DFT results

Crystal	Symmetry	Case	Theory	Result
monoclinic HfO2	P2_1/c, no. 14	substitutional fluorine impurity at the oxygen site adjacent to a substitutional magnesium impurity at the hafnium site (F_O–Mg_Hf)	hybrid DFT (HSE06)	pairing energy for Fermi level in the middle of the gap (energy cost of separating the pair) 1.04 eV; pairing energy for Fermi level at the conduction band minimum (energy cost of separating the pair) 0.83 eV; pairing energy for neutral defects (energy cost of separating the pair) 4.67 eV
karrooite (MgTi2O5)	Cmcm	N on O's site, site 8f at 0 0.31 0.06	r2SCAN with HSE06 band edges	zero-phonon line for electron capture in charge state 0 2.67 eV; relaxation energy for electron capture in charge state 0 1.18 eV; mean phonon energy ħω for electron capture at q = 0 65 meV; lower bound on the Huang–Rhys factor S for electron capture in charge state 0 18.1; classical NMP barrier (e⁻ capture, initial charge state 0) 0.47 eV; luminescence peak if a centre of charge 0 captures an electron radiatively 1.49 eV
trigonal Cu2GaAlO4	P-3m1, no. 164	(10-11) surface plane, outermost layer half a plane of Ga, subsurface O	DFT (r2SCAN)	isotropic surface stress f (tensile positive) 0.6 N/m
monoclinic Mg3PtO2(BO3)2	C2/m, no. 12	(111) surface plane, outermost layer O, subsurface half a plane of Mg2B2, 2 O, O and MgPt	DFT (r2SCAN)	Δz of surface O (positive away from the slab center) -0.40 angstrom